EAM (force field) predicts that Ni₃Al₅Co₄Ta₂Ti₂ (space group Cm, no. 8) has a Debye temperature (elastic) of 318.8 K.